Simulation summary

V5Te4 in C2/m, (100) surface, ending in Te over V by r2SCAN meta-GGA -> mean of the two principal surface stresses (tension positive) 0.4 N/m